DFT results

crystal; space group; method; result
GeSi2O6; C2/c, no. 15; r²SCAN; "stiffness coefficient c44 25.6 GPa; stiffness coefficient c55 29.3 GPa; stiffness coefficient c66 49.0 GPa; stiffness coefficient c15 8.9 GPa; stiffness coefficient c25 -7.6 GPa; stiffness coefficient c35 -9.6 GPa"
KTlPo2; I4/mcm, no. 140; r2SCAN+rVV10; "nearest-neighbour Tl–Po distance 3.00 Å; nearest-neighbour K–Po distance 3.71 Å"
MoCoNi2; Cmcm, no. 63; r²SCAN; E_f 0.03 eV per atom
YHg2; P6/mmm, no. 191; r²SCAN; "logarithmic derivative of the magnetic moment with respect to volume -0.14; modulus of hydrostatic compression 70.4 GPa"
CsRb2AlF6; R-3m, no. 166; r²SCAN; E_f -3.39 eV per atom
Mn2Pd6Sb; C2/m, no. 12; r²SCAN; bulk modulus K 146 GPa
Sc13Ni2; P-1, no. 2; r²SCAN; "mean Bader atomic volume of scandium 20.7 Å^3; mean Bader atomic volume of nickel 34.1 Å^3"
C10H10N4O2; C2/c, no. 15; r2SCAN+rVV10; "carbon 2p occupation number per atom 2.6; centroid of the occupied C 2p PDOS (E_VBM = 0) -5.22 eV; hydrogen 1s occupation number per atom 0.7; centroid of the occupied H 1s PDOS (E_VBM = 0) -5.73 eV; oxygen 2p occupation number per atom 4.6; centroid of the occupied O 2p PDOS (E_VBM = 0) -3.71 eV"